DFT results

Within HSE06 ΔSCF on r²SCAN geometries, the metal atom (of those within 4 Å) whose 1s level changes most at interstitial H (charge +1) in amorphous In-Ga mixed oxide with a molar In-to-Ga ratio of 1:2 (remark: not checked against measurements; a learned potential made the glass; some sites include a lasting rearrangement of the glass) is found to have a scatter (1σ) of the core-level Ga 2p binding-energy shift (over 21 sites where that is Ga) of 0.23 eV.
A metal with a share of the trapped electrons at interstitial H (charge -1; with two electrons trapped on metals) in non-crystalline In–Ga–Zn oxide with [In]:[Ga]:[Zn] = 3:1:1 was studied in HSE06 ΔSCF on r²SCAN geometries (remark: not checked against measurements; a learned potential made the glass; most sites may ionize in a larger cell; most sites include a lasting rearrangement of the glass; most sites are probably less stable than at charge +1), where its scatter (1σ) of the core-level Ga 2p binding-energy shift (over 9 sites where that is Ga) equals 0.23 eV.